Calculated properties

rev-vdW-DF2 predicts that tetragonal H7KMg2Na2 [I4/mmm] has a cell volume per atom of 12.6 Å3/atom. phonons alone in PBEsol, at 300 K gives cubic Cd2MgY [Fm-3m] an electron MFP at 300 K of 13.3 nm.